{"formula": "Ce₅AcN₆", "sg": "C2/m, No. 12", "xc": "DFT (r2SCAN)", "plasma frequency [eV]": 2.57, "rms Fermi velocity [×10⁵ m/s]": 2.17, "resistivity times mean free path [×10⁻¹⁶ Ω m²]": 23.3, "lowest plasma frequency [eV]": 2.49, "highest plasma frequency [eV]": 2.63, "resistivity times mean free path along best axis [×10⁻¹⁶ Ω m²]": 22.1}
{"formula": "Y3Ru2", "sg": "I4/mmm", "xc": "r2SCAN+rVV10", "plasma frequency [eV]": 4.39, "rms Fermi velocity [×10⁵ m/s]": 6.12, "resistivity times mean free path [×10⁻¹⁶ Ω m²]": 16.1, "lowest plasma frequency [eV]": 4.08, "highest plasma frequency [eV]": 4.95, "resistivity times mean free path along best axis [×10⁻¹⁶ Ω m²]": 13.2}
{"formula": "Ta2Ga3", "sg": "C2/m", "xc": "DFT (r2SCAN)", "plasma frequency [eV]": 4.27, "rms Fermi velocity [×10⁵ m/s]": 5.52, "resistivity times mean free path [×10⁻¹⁶ Ω m²]": 15.8, "lowest plasma frequency [eV]": 3.44, "highest plasma frequency [eV]": 4.77, "resistivity times mean free path along best axis [×10⁻¹⁶ Ω m²]": 12.7}
{"formula": "Ni3RhPt4", "sg": "I4/mmm", "xc": "DFT (r2SCAN)", "plasma frequency [eV]": 5.46, "rms Fermi velocity [×10⁵ m/s]": 3.66, "resistivity times mean free path [×10⁻¹⁶ Ω m²]": 7.19, "lowest plasma frequency [eV]": 4.93, "highest plasma frequency [eV]": 5.70, "resistivity times mean free path along best axis [×10⁻¹⁶ Ω m²]": 6.76}
{"formula": "La₃NiCu", "sg": "C2/m, No. 12", "xc": "DFT (r2SCAN)", "plasma frequency [eV]": 2.78, "rms Fermi velocity [×10⁵ m/s]": 2.90, "resistivity times mean free path [×10⁻¹⁶ Ω m²]": 19.6, "lowest plasma frequency [eV]": 2.21, "highest plasma frequency [eV]": 3.13, "resistivity times mean free path along best axis [×10⁻¹⁶ Ω m²]": 16.0}
{"formula": "K₂CuTe₂", "sg": "C2/m, No. 12", "xc": "r2SCAN+rVV10", "plasma frequency [eV]": 2.23, "rms Fermi velocity [×10⁵ m/s]": 4.78, "resistivity times mean free path [×10⁻¹⁶ Ω m²]": 49.0, "lowest plasma frequency [eV]": 0.18, "highest plasma frequency [eV]": 3.79, "resistivity times mean free path along best axis [×10⁻¹⁶ Ω m²]": 17.0}
{"formula": "Y₄SbAs₂Te", "sg": "P2/m, No. 10", "xc": "r2SCAN+rVV10", "plasma frequency [eV]": 3.61, "rms Fermi velocity [×10⁵ m/s]": 7.49, "resistivity times mean free path [×10⁻¹⁶ Ω m²]": 28.4, "lowest plasma frequency [eV]": 3.42, "highest plasma frequency [eV]": 3.75, "resistivity times mean free path along best axis [×10⁻¹⁶ Ω m²]": 26.7}
{"formula": "UPdIn", "sg": "P6̄2m, No. 189", "xc": "DFT (r2SCAN)", "plasma frequency [eV]": 1.46, "rms Fermi velocity [×10⁵ m/s]": 1.72, "resistivity times mean free path [×10⁻¹⁶ Ω m²]": 45.9, "lowest plasma frequency [eV]": 1.42, "highest plasma frequency [eV]": 1.53, "resistivity times mean free path along best axis [×10⁻¹⁶ Ω m²]": 45.5}
{"formula": "Hf₄IrPt₃", "sg": "Pmm2, No. 25", "xc": "DFT (r2SCAN)", "plasma frequency [eV]": 3.72, "rms Fermi velocity [×10⁵ m/s]": 4.00, "resistivity times mean free path [×10⁻¹⁶ Ω m²]": 15.7, "lowest plasma frequency [eV]": 3.33, "highest plasma frequency [eV]": 3.92, "resistivity times mean free path along best axis [×10⁻¹⁶ Ω m²]": 14.4}
{"formula": "Ba₃Au₄Zn₇", "sg": "C2/m, No. 12", "xc": "DFT (r2SCAN)", "plasma frequency [eV]": 3.55, "rms Fermi velocity [×10⁵ m/s]": 4.94, "resistivity times mean free path [×10⁻¹⁶ Ω m²]": 21.2, "lowest plasma frequency [eV]": 2.74, "highest plasma frequency [eV]": 4.50, "resistivity times mean free path along best axis [×10⁻¹⁶ Ω m²]": 14.2}
{"formula": "CaPd₃B", "sg": "Cmcm, No. 63", "xc": "DFT (r2SCAN)", "plasma frequency [eV]": 3.73, "rms Fermi velocity [×10⁵ m/s]": 4.11, "resistivity times mean free path [×10⁻¹⁶ Ω m²]": 16.0, "lowest plasma frequency [eV]": 2.78, "highest plasma frequency [eV]": 4.19, "resistivity times mean free path along best axis [×10⁻¹⁶ Ω m²]": 12.3}
{"formula": "Hf₃RuPd₂", "sg": "P4/mmm, No. 123", "xc": "DFT (r2SCAN)", "plasma frequency [eV]": 4.27, "rms Fermi velocity [×10⁵ m/s]": 4.60, "resistivity times mean free path [×10⁻¹⁶ Ω m²]": 13.7, "lowest plasma frequency [eV]": 2.29, "highest plasma frequency [eV]": 4.98, "resistivity times mean free path along best axis [×10⁻¹⁶ Ω m²]": 10.3}
{"formula": "Ag₂InTe₃", "sg": "Cc, No. 9", "xc": "r2SCAN+rVV10", "plasma frequency [eV]": 2.56, "rms Fermi velocity [×10⁵ m/s]": 4.17, "resistivity times mean free path [×10⁻¹⁶ Ω m²]": 33.9, "lowest plasma frequency [eV]": 2.25, "highest plasma frequency [eV]": 2.93, "resistivity times mean free path along best axis [×10⁻¹⁶ Ω m²]": 25.5}
{"formula": "Tl2AgCuBr6", "sg": "P21/c", "xc": "r2SCAN+U+rVV10", "plasma frequency [eV]": 1.73, "rms Fermi velocity [×10⁵ m/s]": 4.03, "resistivity times mean free path [×10⁻¹⁶ Ω m²]": 68.4, "lowest plasma frequency [eV]": 1.20, "highest plasma frequency [eV]": 1.95, "resistivity times mean free path along best axis [×10⁻¹⁶ Ω m²]": 54.5}
{"formula": "VNiRh₂", "sg": "P4/mmm, No. 123", "xc": "DFT (r2SCAN)", "plasma frequency [eV]": 4.35, "rms Fermi velocity [×10⁵ m/s]": 4.41, "resistivity times mean free path [×10⁻¹⁶ Ω m²]": 12.5, "lowest plasma frequency [eV]": 3.89, "highest plasma frequency [eV]": 4.56, "resistivity times mean free path along best axis [×10⁻¹⁶ Ω m²]": 11.5}
{"formula": "Ca₂Pd₄InSi₃", "sg": "P4̄m2, No. 115", "xc": "DFT (r2SCAN)", "plasma frequency [eV]": 4.91, "rms Fermi velocity [×10⁵ m/s]": 6.02, "resistivity times mean free path [×10⁻¹⁶ Ω m²]": 13.0, "lowest plasma frequency [eV]": 4.03, "highest plasma frequency [eV]": 5.30, "resistivity times mean free path along best axis [×10⁻¹⁶ Ω m²]": 10.7}
{"formula": "HfZr₂", "sg": "Cmcm, No. 63", "xc": "DFT (r2SCAN)", "plasma frequency [eV]": 3.64, "rms Fermi velocity [×10⁵ m/s]": 4.07, "resistivity times mean free path [×10⁻¹⁶ Ω m²]": 16.0, "lowest plasma frequency [eV]": 3.44, "highest plasma frequency [eV]": 3.97, "resistivity times mean free path along best axis [×10⁻¹⁶ Ω m²]": 12.3}
{"formula": "Ti₄Ta₃Nb₄", "sg": "C2/m, No. 12", "xc": "DFT (r2SCAN)", "plasma frequency [eV]": 3.18, "rms Fermi velocity [×10⁵ m/s]": 2.20, "resistivity times mean free path [×10⁻¹⁶ Ω m²]": 12.0, "lowest plasma frequency [eV]": 2.93, "highest plasma frequency [eV]": 3.62, "resistivity times mean free path along best axis [×10⁻¹⁶ Ω m²]": 9.78}
{"formula": "Tl₃SbO₇", "sg": "Cmcm, No. 63", "xc": "DFT (r2SCAN)", "plasma frequency [eV]": 0.74, "rms Fermi velocity [×10⁵ m/s]": 2.96, "resistivity times mean free path [×10⁻¹⁶ Ω m²]": 411, "lowest plasma frequency [eV]": 0.70, "highest plasma frequency [eV]": 0.77, "resistivity times mean free path along best axis [×10⁻¹⁶ Ω m²]": 296}
{"formula": "Cr₂NiRh₉", "sg": "P4/mmm, No. 123", "xc": "DFT (r2SCAN)", "plasma frequency [eV]": 6.43, "rms Fermi velocity [×10⁵ m/s]": 4.85, "resistivity times mean free path [×10⁻¹⁶ Ω m²]": 6.16, "lowest plasma frequency [eV]": 5.72, "highest plasma frequency [eV]": 6.76, "resistivity times mean free path along best axis [×10⁻¹⁶ Ω m²]": 5.66}
{"formula": "Ti₃NbMn", "sg": "C2/m, No. 12", "xc": "DFT (r2SCAN)", "plasma frequency [eV]": 3.08, "rms Fermi velocity [×10⁵ m/s]": 2.40, "resistivity times mean free path [×10⁻¹⁶ Ω m²]": 13.7, "lowest plasma frequency [eV]": 2.08, "highest plasma frequency [eV]": 4.27, "resistivity times mean free path along best axis [×10⁻¹⁶ Ω m²]": 7.65}
{"formula": "Fe3ZnB2", "sg": "C2/m", "xc": "DFT (r2SCAN)", "plasma frequency [eV]": 2.47, "rms Fermi velocity [×10⁵ m/s]": 2.27, "resistivity times mean free path [×10⁻¹⁶ Ω m²]": 20.9, "lowest plasma frequency [eV]": 1.83, "highest plasma frequency [eV]": 2.86, "resistivity times mean free path along best axis [×10⁻¹⁶ Ω m²]": 15.9}
{"formula": "Sc4Ta2In3C3", "sg": "C2/c", "xc": "DFT (r2SCAN)", "plasma frequency [eV]": 3.10, "rms Fermi velocity [×10⁵ m/s]": 3.65, "resistivity times mean free path [×10⁻¹⁶ Ω m²]": 20.5, "lowest plasma frequency [eV]": 1.29, "highest plasma frequency [eV]": 3.77, "resistivity times mean free path along best axis [×10⁻¹⁶ Ω m²]": 13.9}
{"formula": "AgCoTe₂", "sg": "R3̄m, No. 166", "xc": "r2SCAN+rVV10", "plasma frequency [eV]": 2.31, "rms Fermi velocity [×10⁵ m/s]": 3.52, "resistivity times mean free path [×10⁻¹⁶ Ω m²]": 35.0, "lowest plasma frequency [eV]": 1.93, "highest plasma frequency [eV]": 2.48, "resistivity times mean free path along best axis [×10⁻¹⁶ Ω m²]": 30.8}